Computed values

We ran rev-vdW-DF2//r²SCAN+rVV10 on the reaction [S]* + MoO2Cl2 → Cl* + [S]MoO2Cl* at a full inhibitor layer of butanethiol (bound by BuSH → C4H9* + S* + ½ H2; 2.7 per nm²) on clean (110) facet of W (1.48 nm² supercell) (remark: not checked against measurements; the top may be a constrained point on the way into the layer) and found that its ETS − E(separated reactants) is -0.50 eV.
When a vacancy on the silicon sublattice (VSi) in low quartz (silica) (M_tot = 1 μ_B at q = -3, M_tot = 0 μ_B at q = -4, metastable state at q = -3) is calculated with HISS (remark: an unsure charge correction; from an extrapolated curve; such barriers missed their lab check, and real ones can be far lower), the non-radiative electron-capture barrier by Marcus theory, starting from charge state -3 is 0.52 eV.
We ran DFT-PBEsol on a 2-atom Cu cluster on Ru(0001), with a full layer of H in fcc hollows (not reacted with the substrate) (remark: the same calculation in r2SCAN+rVV10 missed its lab check; rests on an intact structure that is metastable against reacting with the surface) and found that its energy of the heaped or upright form less the flat-lying form is 1.54 eV.
When the 11 non-hydroxyl O atoms (those within 4 Å of the defect) at interstitial H (charge +1; as a hydroxyl; nearest metals Ga at 2.3 Å, Zn at 2.6 Å, Zn at 2.8 Å, Ga at 3.3 Å and In at 3.5 Å) in low-density a-InGaZnO4 model with ρ = 5.24 g·cm⁻³ is calculated with DFT-r2SCAN (remark: not checked against measurements; a learned potential made the glass; without the cell's charged background, about 0.2 eV higher per unit of positive charge), the site-averaged initial-state O 1s CLBE shift relative to the same sites without the defect is 0.13 eV.